DFT results

| crystal | case | functional | remark | result |
|---|---|---|---|---|
| W(110) + (2×1)-O(3-fold hollow) at θ = 1/2 | reaction MoO2Cl2 → MoO2Cl* + Cl* at a full inhibitor layer of aniline (bound by aniline → C6H6N* + ½ H2; 3.5 per nm²), less one molecule per cell,, 1.70 nm² slab cell, gas phase at 10 Pa | transition-state theory on r2SCAN+rVV10 | not checked against measurements; an unconfirmed saddle; with estimated vibrations | log10 of the first-order pre-exponential factor for reaction of the adsorbed species in s⁻¹ at 400 °C 13.2; lg(k/s⁻¹) for the reaction starting from the adsorbed state, 400 °C 8.6 |
| pristine TiN(100) | reaction [C4H7O2]* + Ru(tmm)(CO)3 → [C4H7O2]Ru(tmm)(CO)2* + CO (Ru(tmm)(CO)3 = tricarbonyl(trimethylenemethane)ruthenium) at a full inhibitor layer of butanoic acid (bound by nPrCOOH → C4H7O2* + ½ H2; 5.6 per nm²), 1.78 nm² slab cell, gas phase at 10 Pa | transition-state theory on r2SCAN+rVV10 | not checked against measurements; from a constrained structure, not a true saddle; its electronic state is in doubt; the final products' energy is unknown; with estimated vibrations | log10(r_net / s⁻¹) per site at 150 °C, competing reactions neglected -84.4; log10(r_net / s⁻¹) per site at 250 °C, competing reactions neglected -68.7; log10(r_net / s⁻¹) per site at 350 °C, competing reactions neglected -58.0 |
| HfO2(-111) (monoclinic, chlorinated, terminal Cl 2.3/nm², bridging Cl 6.9/nm²) | reaction Mo(CO)6 → Mo(CO)5* + CO, simulation cell cross-section 1.31 nm² | r2SCAN+rVV10 | includes the strain of a crowded layer | length of the Mo-Cl bond created by the reaction, measured in the product 2.65 Å |
| amorphous SiO2 with 4.1 OH/nm² | reaction O-H* + Ru(tmm)(CO)3 → O-Ru(CO)3(tmm·H)* (Ru(tmm)(CO)3 = tricarbonyl(trimethylenemethane)ruthenium) at a full inhibitor layer of (dimethylamino)dimethyl(3,3,3-trifluoropropyl)silane (bound by SiMe2(C2H4CF3)(NMe2) + H* → SiC5H10F3* + C2H7N; 2.1 per nm²), simulation cell cross-section 1.45 nm² | r2SCAN+rVV10 | not checked against measurements; from a constrained structure, not a true saddle; one patch of a glass that a learned potential made; the slab has a lower form | transition-state energy relative to the separated reactants 0.95 eV; E_TS − E_IS, with the adsorbed state as initial state (IS) 1.59 eV; shift of the transition-state energy by the inhibitor, inhibited less uninhibited surface, each at its best site 0.78 eV |
| Ru(0001), with a quarter layer of O in hcp hollows (2×2) | reaction Ru(tmm)(CO)3 → C7H5O3Ru* + H* (by C-H scission, on the surface's metal atoms; Ru(tmm)(CO)3 = tricarbonyl(trimethylenemethane)ruthenium) at a full inhibitor layer of aniline (bound by aniline → C6H6N* + ½ H2; 4.0 per nm²), 1.76 nm² cell, gas at 10 Pa | transition-state theory on r2SCAN+rVV10 | not checked against measurements; an unconfirmed saddle; assumes that the H is carried off; includes a rearrangement of the surface; the inhibitors move aside, over an unknown barrier; with estimated vibrations | log10(r_net / s⁻¹) per site at 150 °C, competing reactions neglected -19.8; log10(r_net / s⁻¹) per site at 250 °C, competing reactions neglected -16.5; log10(r_net / s⁻¹) per site at 350 °C, competing reactions neglected -14.3 |
| clean Cu(111) | reaction Ru(EtCp)2 → C14H17Ru* + H* (by C-H scission; Ru(EtCp)2 = bis(ethylcyclopentadienyl)ruthenium) at a full inhibitor layer of 1,2,4-triazole (bound by triazole → C2H2N3* + ½ H2; 5.4 per nm²), 1.48 nm² slab cell, gas phase at 10 Pa | transition-state theory on r2SCAN+rVV10 | not checked against measurements; a lower path may exist; the inhibitors move aside, over an unknown barrier; with estimated vibrations | Arrhenius activation energy of the surface reaction starting from the adsorbed state at 250 °C 1.73 eV; log10 of the first-order pre-exponential factor for reaction of the adsorbed species in s⁻¹ at 250 °C 13.9; lg(k/s⁻¹) for the reaction starting from the adsorbed state, 250 °C -2.8; log10 k_r (reverse reaction, k_r in s⁻¹) at 250 °C 4.8; log10 of the reaction probability per impingement at T = 250 °C -14.8 |